Compound & Space group & Case & Method & Remark & Formation enthalpy [eV atom⁻¹] \\
\hline
A15 Mo3Al & Pm-3n & - & LDA & - & -0.26 \\
hexagonal Rh3Al5 & P-6m2, hexagonal & - & HSE06 & - & -0.74 \\
rhombohedral Ge2BiSbSe6 & R3, rhombohedral & - & rVV10 & - & -0.28 \\
monoclinic Cs2CaCd2Te4 & C2/m, monoclinic & - & WC & - & -1.05 \\
SiWO5 & Amm2 & - & optB86b-vdW & doubtful: it includes the strain energy of another functional's geometry & -2.21 \\
Ti2Si & P4/nmm & - & LDA & - & -0.70 \\
hexagonal Li2Ba2BiAs & P-6m2, hexagonal & - & r2SCAN & - & -1.10 \\
tetragonal Ta3Pt4 & I4/mmm, tetragonal & - & HSE06 & - & -0.85 \\
tetragonal Ca2La4Sn2PN & I4/mmm, tetragonal & - & SevenNet-l3i5 (machine-learned potential) & - & -0.94 \\
Ti4TaW3Al2 & P4mm & - & PBEsol & - & -0.19 \\
Sc4Zr3TiIn4 & C2/m & - & PET-OMat-S (machine-learned potential) & - & -0.29 \\
triclinic ordered La2Se2.5S0.5 & P-1, triclinic & - & SCAN+rVV10 & - & -2.22 \\
tetragonal Ta3NbW2Mo2 & I4mm, tetragonal & - & r2SCAN & - & -0.13 \\
Bi4Sb2S3 & P-3m1 & - & rVV10 & - & -0.19 \\
hexagonal ZrAs & P6_3/mmc, hexagonal & starting prototype: NiAs & LDA & - & -1.18 \\
tetragonal LaNiSiN & P4/nmm, tetragonal & - & PBEsol & - & -1.19 \\